MACE-MPA-0 (machine-learned potential) predicts that CeIr3B (space group Pm-3m) (-1.6% biaxial strain in the (001) plane) has a strain energy of 9.212 meV/atom and an average in-plane stress (tensile positive) of -6.157 GPa.
CHGNet 0.3.0 (machine-learned potential) predicts that monoclinic ordered Mg₀.₂₅Cd₀.₇₅Se (space group C2/m, No. 12) (+2% uniaxial strain along [100]) has a strain energy of 0.814 meV/atom and a σ (uniaxial, tension positive) of 0.544 GPa.
rigid-ion Morse (force field) predicts that cubic Ba₂TiSnO₆ (space group Fm3̄m, No. 225) (-0.75% biaxial strain in the (001) plane) has a strain energy of 1.167 meV/atom and an average in-plane stress (tensile positive) of -1.893 GPa.
MACE-MPA-0 (machine-learned potential) predicts that tetragonal CoNiP (space group P4/nmm, No. 129) (-3% biaxial strain in the (100) plane) has a strain energy of 19.34 meV/atom and an average in-plane stress (tensile positive) of -10.27 GPa.
LDA gives monoclinic ordered Cd₀.₅Hg₀.₅S₀.₇₅Se₀.₂₅ (space group Pm, No. 6) (-2.25% biaxial strain in the (010) plane, other dimensions held) a strain energy of 8.794 meV/atom and an average in-plane stress (tensile positive) of -2.262 GPa.
SevenNet-l3i5 (machine-learned potential) gives orthorhombic Al₅Sb₃Se₃ (space group Pmm2, No. 25) (+2.4% uniaxial strain along [010]) a strain energy of 2.628 meV/atom and a σ (uniaxial, tension positive) of 1.177 GPa.
r²SCAN gives tetragonal Mg₄CuGa (space group I422, No. 97) (+2.4% biaxial strain in the (110) plane, other dimensions held) (remark: doubtful) a strain energy of 8.245 meV/atom.
rev-vdW-DF2 predicts that monoclinic Mo₃PtS₇Te (space group Pm, No. 6) (-1.2% uniaxial strain along [100]) has a strain energy of 1.341 meV/atom and a σ (uniaxial, tension positive) of -1.746 GPa.
PET-MAD-S 1.6 (machine-learned potential) gives B2 RhAl (space group Pm-3m) (-2% biaxial strain in the (110) plane) a strain energy of 12.72 meV/atom and an average in-plane stress (tensile positive) of -8.095 GPa.
SevenNet-0 (machine-learned potential) gives tetragonal MoPt₅Cu₄ (space group P4/mmm, No. 123) (+2% biaxial strain in the (001) plane) a strain energy of 7.750 meV/atom and an average in-plane stress (tensile positive) of 4.035 GPa.
LDA gives cubic TiCo₅ (space group F4̄3m, No. 216) (+2.25% biaxial strain in the (001) plane) a strain energy of 11.81 meV/atom and an average in-plane stress (tensile positive) of 7.376 GPa.
PET-OMAD-S (machine-learned potential) gives orthorhombic Rh₅Cu₂ (space group Immm, No. 71) (-1.2% uniaxial strain along [001]) a strain energy of 1.723 meV/atom and a σ (uniaxial, tension positive) of -3.711 GPa.